DFT results

Formula; Symmetry; Case; Functional; Remark; Result
PrBi2O4Br; P4/mmm; at 300 K; r2SCAN meta-GGA; -; "intragrain lattice thermal conductivity along a for a grain size of 100 nm 5.9 W/(m K); grain-interior phonon thermal conductivity parallel to b at 100 nm grain size 5.9 W/(m K); lattice thermal conductivity along the c axis within a single 100 nm grain 0.71 W/(m K)"
Ag2HgGeS4; I-42m; -; r2SCAN meta-GGA; -; highest longitudinal-optic (LO) polar mode frequency 385 1/cm
SrLi4P2; R-3m; calculated at 600 K; r2SCAN meta-GGA; -; "lattice thermal conductivity κ_L in the a direction 2.2 W/(m K); κ_L along b 2.2 W/(m K); κ_L along c 1.4 W/(m K)"
La2BaS4; Pnma; -; r2SCAN+rVV10; -; "S rms displacement from equilibrium along a, ⟨u_a²⟩^(1/2), at 298 K 0.102 angstrom; rms vibrational amplitude of S in the b direction at 298 K 0.094 angstrom; rms thermal displacement of S atoms parallel to c at 298 K 0.099 angstrom"
3R-MoTe2; R3m; holes; r2SCAN+SOC; The undoped crystal's own electrons and holes change the coefficient by 10 μV/K or more up to 10¹⁹ per cm³ at 900 K, and the second set's often at heavier doping and lower temperature too. Those values hang on the gap, and on giving electrons and holes the same relaxation time. r2SCAN usually makes a gap too narrow. HSE06 gives these bands a gap of 1.18 eV; "Seebeck coefficient (1e+18 cm⁻³ doping, 300 K) 589 μV K⁻¹; Seebeck coefficient (1e+19 cm⁻³ doping, 300 K) 393 μV K⁻¹; Seebeck coefficient (1e+20 cm⁻³ doping, 300 K) 212 μV K⁻¹; Seebeck coefficient (1e+21 cm⁻³ doping, 300 K) 70 μV K⁻¹"
SrSi7N10; Pc; -; r2SCAN meta-GGA; -; "maximum phonon frequency 1219 1/cm; highest LO phonon frequency at Γ 1219 1/cm; mean phonon frequency 581 1/cm; first-moment Debye temperature 1115 K; widest phononic band gap 15 1/cm; vibrational zero-point energy 108.1 meV atom⁻¹"
Ba2AlTaO6; Fm-3m; -; r2SCAN meta-GGA; -; calculated minimum vertical band gap in the presence of SOC 4.03 eV
SnHfSrBaO6; F-43m; electrons as charge carriers; r2SCAN+SOC; -; "peak τ-scaled power factor σS²/τ at room temperature under the constraint abs(S) ≥ 100 μV K⁻¹ 2.5 ×10¹⁰ W/(m K² s); peak τ-scaled power factor σS²/τ at 600 K under the constraint abs(S) ≥ 100 μV K⁻¹ 8.6 ×10¹⁰ W/(m K² s); peak τ-scaled power factor σS²/τ at 900 K under the constraint abs(S) ≥ 100 μV K⁻¹ 39 ×10¹⁰ W/(m K² s)"
SrAlIO6; P-31c; at 600 K; r2SCAN meta-GGA; -; "κ_ph 4.3 W/(m K); lattice thermal conductivity κ_pure of isotopically pure material 4.3 W/(m K); lattice thermal conductivity including grain-boundary scattering (100 nm grains) 3.5 W/(m K); thermal diffusivity of the lattice 1.5 mm²/s; volumetric heat capacity at constant volume 2.83 MJ/(m³ K); anharmonic linewidth/frequency (heat-capacity-weighted, %) 2.3"
ScYOSe2; P4/nmm; -; r2SCAN meta-GGA; may be too low, without LO-TO splitting; maximum phonon frequency 605 1/cm
RhLiS4; P21/c; calculated at 300 K; r2SCAN meta-GGA; -; "cubic force at classical thermal amplitudes (% of harmonic) 15; Γ_4ph as a percentage of Γ_total for heat-carrying phonons 5; percentage contribution of tunneling to thermal conductivity 1"
Cr3AgO8; C2/m; -; r2SCAN+U and HSE06; -; static relative permittivity 8
ZnCa2AsN; P21/m; calculated at 600 K; r2SCAN meta-GGA; -; "κ_ph 2.1 W/(m K); lattice thermal conductivity κ_pure of isotopically pure material 2.1 W/(m K); lattice thermal conductivity including grain-boundary scattering (100 nm grains) 1.6 W/(m K); thermal diffusivity of the lattice 1.0 mm²/s; volumetric heat capacity at constant volume 2.05 MJ/(m³ K); anharmonic linewidth/frequency (heat-capacity-weighted, %) 4.8"
NiAs-type MnAs; -; -; r2SCAN meta-GGA; -; "Mn phonon band center 174 1/cm; As phonon band center 151 1/cm"
BaSnAs2O8; C2/m; -; r2SCAN meta-GGA; -; "dimensionless Fröhlich coupling strength for electrons 3.47; electron polaron binding energy 135 meV; polaron-renormalized electron effective mass 1.0 mₑ; hole polaron coupling constant (Froehlich alpha) 8.26; average energy of the polar longitudinal-optic modes 37 meV"
Hf2S; P63/mmc; calculated at 600 K; r2SCAN meta-GGA; -; "phonon frequency below which 50% of the heat is carried 91 1/cm; phonon frequency below which 90% of the heat is carried 134 1/cm"
orthorhombic ZnCu2GeS4; -; -; r2SCAN meta-GGA; signs depend on the cell's orientation; "piezoelectric strain constant d15 -1.4 pC/N; piezoelectric strain constant d24 -1.1 pC/N; piezoelectric strain constant d31 -0.5 pC/N; piezoelectric strain constant d32 -1.2 pC/N; piezoelectric strain constant d33 1.4 pC/N"
vacancy-ordered double perovskite Rb2ZrCl6; Fm-3m; -; r2SCAN+rVV10 and r2SCAN; -; "band center of the strongest IR absorption 315 1/cm; integrated intensity of the strongest infrared absorption band 1096 km/mol; sum of IR intensities 1510 km/mol; highest longitudinal-optic (LO) polar mode frequency 355 1/cm"
RuCo2Ba3O9; Cm; calculated at 300 K; r2SCAN+U; -; "phonon frequency below which 50% of the heat is carried 57 1/cm; phonon frequency below which 90% of the heat is carried 226 1/cm"
TiZrCa2O6; P21/c; electrons as charge carriers; HSE06+SOC; -; "Seebeck coefficient (1e+18 cm⁻³ doping, 600 K) -715 μV K⁻¹; Seebeck coefficient (1e+19 cm⁻³ doping, 600 K) -518 μV K⁻¹; Seebeck coefficient (1e+20 cm⁻³ doping, 600 K) -329 μV K⁻¹; Seebeck coefficient (1e+21 cm⁻³ doping, 600 K) -161 μV K⁻¹"
Ag2TeO5; Cc; -; r2SCAN meta-GGA; -; "rms vibrational amplitude of silver along a single axis at T = 0 K 0.042 angstrom; rms vibrational amplitude of tellurium along a single axis at T = 0 K 0.030 angstrom; rms vibrational amplitude of oxygen along a single axis at T = 0 K 0.060 angstrom"
La3YSc4O12; Pm; -; r2SCAN meta-GGA; -; static relative permittivity 29
LaSb3O9; Cmcm; -; r2SCAN meta-GGA; -; "La rms displacement from equilibrium along a, ⟨u_a²⟩^(1/2), at 298 K 0.108 angstrom; rms vibrational amplitude of La in the b direction at 298 K 0.073 angstrom; rms thermal displacement of La atoms parallel to c at 298 K 0.063 angstrom; Sb rms displacement from equilibrium along a, ⟨u_a²⟩^(1/2), at 298 K 0.056 angstrom; rms vibrational amplitude of Sb in the b direction at 298 K 0.054 angstrom; rms thermal displacement of Sb atoms parallel to c at 298 K 0.055 angstrom"
Mg3FeSi2O8; Pmc21; -; r2SCAN+U and HSE06; -; "elastic constant C44 75.2 GPa; elastic constant C55 52.5 GPa; elastic constant C66 76.1 GPa"
ErCsP2O7; P21/c; -; r2SCAN meta-GGA; -; "P rms displacement from equilibrium along a, ⟨u_a²⟩^(1/2), at 298 K 0.087 angstrom; rms vibrational amplitude of P in the b direction at 298 K 0.085 angstrom; rms thermal displacement of P atoms parallel to c at 298 K 0.082 angstrom; O rms displacement from equilibrium along a, ⟨u_a²⟩^(1/2), at 298 K 0.118 angstrom; rms vibrational amplitude of O in the b direction at 298 K 0.117 angstrom; rms thermal displacement of O atoms parallel to c at 298 K 0.121 angstrom"
Ta2SnO6; C2/m; electrons as charge carriers; r2SCAN+SOC; -; "Seebeck coefficient (1e+18 cm⁻³ doping, 900 K) -751 μV K⁻¹; Seebeck coefficient (1e+19 cm⁻³ doping, 900 K) -553 μV K⁻¹; Seebeck coefficient (1e+20 cm⁻³ doping, 900 K) -357 μV K⁻¹; Seebeck coefficient (1e+21 cm⁻³ doping, 900 K) -173 μV K⁻¹"
Mg3AsN; P4/mbm; hole-type charge carriers; r2SCAN+SOC; -; "peak τ-scaled power factor σS²/τ at room temperature under the constraint abs(S) ≥ 100 μV K⁻¹ 4.9 ×10¹⁰ W/(m K² s); peak τ-scaled power factor σS²/τ at 600 K under the constraint abs(S) ≥ 100 μV K⁻¹ 19 ×10¹⁰ W/(m K² s)"
InBiS; C2/m; -; r2SCAN+SOC; The undoped crystal's own electrons and holes change the coefficient by 10 μV/K or more up to 10¹⁹ per cm³ at 600 K and up to 10¹⁹ at 900 K, and the second set's often at heavier doping and lower temperature too. Those values hang on the gap, and on giving electrons and holes the same relaxation time. r2SCAN usually makes a gap too narrow. HSE06 gives these bands a gap of 0.41 eV; "σ/τ (no doping, third principal direction, T = 300 K) 0.0016 ×10¹⁸ per Ω m s; σ/τ (no doping, third principal direction, T = 600 K) 0.086 ×10¹⁸ per Ω m s; σ/τ (no doping, third principal direction, T = 900 K) 0.38 ×10¹⁸ per Ω m s"
InNiBi2O6; Pc; -; r2SCAN+U; -; "mean phonon frequency 275 1/cm; first-moment Debye temperature 528 K; widest phononic band gap 24 1/cm; vibrational zero-point energy 51.2 meV atom⁻¹; specific heat capacity at constant volume c_V (T = 298 K) 0.306 J/g·K"
Ga2In6PtO8; Fm-3m; calculated at 300 K; r2SCAN meta-GGA; -; "50% thermal conductivity accumulation frequency at 100 nm grain size 65 1/cm; 90% thermal conductivity accumulation frequency at 100 nm grain size 142 1/cm"
anti-Ruddlesden–Popper Ba4As2O; -; hole-type charge carriers; HSE06+SOC; -; peak τ-scaled power factor σS²/τ at room temperature under the constraint abs(S) ≥ 100 μV K⁻¹ 3.4 ×10¹⁰ W/(m K² s)
Bi2Sb2Te3Se3; R3m; -; r2SCAN+rVV10; -; "energy above hull (E_hull) 2 meV atom⁻¹; cohesive energy E_c 2.92 eV/atom; ρ 6.86 g/cm³; formation enthalpy with spin-orbit coupling -0.241 eV/atom"